Computed values

formula & space group & theory & result \\
\hline
rhombohedral K2Np3O12Ti & R-3m & r2SCAN shifted to the HSE06 gap & direct absorption edge (α = 1 μm⁻¹) 4.03 eV; calculated absorption edge offset above E_g 0.66 eV; direct absorption edge (α = 10 μm⁻¹) 4.20 eV; direct optical absorption coefficient α at λ = 589 nm 0.00 per μm; ideal solar cell efficiency for a 0.5 μm thick absorber with direct absorption only 0.3 % \\
rhombohedral I8Mn3Tl & R-3m & r2SCAN+U+rVV10 & magnetization M 1.22 μ_B/atom \\
tetragonal AgAlZr6 & I4/mmm & r2SCAN meta-GGA & plasma frequency ω_p 3.78 eV; v_F,rms 3.19 ×10⁵ m/s; figure of merit ρ_0λ 12.4 ×10⁻¹⁶ Ω m²; plasma frequency along the direction where it is lowest 2.71 eV; ω_p,max 4.21 eV; product of resistivity and electron mean free path along the most favourable axis 9.82 ×10⁻¹⁶ Ω m² \\
BaYbMgAs2 & Cmc21 & r2SCAN+rVV10 & plasma frequency ω_p 0.65 eV; v_F,rms 1.44 ×10⁵ m/s; figure of merit ρ_0λ 295 ×10⁻¹⁶ Ω m²; plasma frequency along the direction where it is lowest 0.40 eV; ω_p,max 0.94 eV; product of resistivity and electron mean free path along the most favourable axis 164 ×10⁻¹⁶ Ω m² \\
perovskite-type BNdRh3 & - & r2SCAN meta-GGA & per-atom electron population of the occupied Nd(5d) states 2.1; barycentre of the filled part of the Nd 5d band referenced to the Fermi energy -2.65 eV; per-atom electron population of the occupied Rh(4d) states 8.3; barycentre of the filled part of the Rh 4d band referenced to the Fermi energy -2.42 eV; per-atom electron population of the occupied B(2p) states 2.4; barycentre of the filled part of the B 2p band referenced to the Fermi energy -4.16 eV \\
monoclinic AgCl5V & C2/c & r2SCAN+U+rVV10 & μ_0M_s 0.057 T \\
tetragonal GePdSn2Sr & I4mm & r2SCAN meta-GGA & average atomic basin volume of strontium from Bader analysis 20.1 Å^3; average atomic basin volume of palladium from Bader analysis 24.2 Å^3; average atomic basin volume of tin from Bader analysis 25.9 Å^3; average atomic basin volume of germanium from Bader analysis 25.2 Å^3 \\
orthorhombic BiInTi4 & Cmmm & r2SCAN meta-GGA & density of states at the Fermi energy 0.78 per eV per atom \\
half-Heusler AsIrTi & - & r2SCAN shifted to the HSE06 gap & direct optical absorption coefficient α at λ = 589 nm 4.8 per μm; ideal solar cell efficiency for a 0.5 μm thick absorber with direct absorption only 28.8 % \\
rhombohedral PaS4U3 & R-3m & r2SCAN meta-GGA & magnetic moment at the Pa site 0.65 μB; magnetic moment at the U site 2.22 μB \\
rhombohedral Mo4Nb3 & R-3 & r2SCAN meta-GGA & d_NN(Mo–Mo) 2.76 Å; nearest-neighbour Nb–Mo distance 2.77 Å \\
tetragonal Bi3Pd12Pt & P4/mmm & r2SCAN meta-GGA & per-atom electron population of the occupied Bi(6p) states 2.9; barycentre of the filled part of the Bi 6p band referenced to the Fermi energy -4.58 eV \\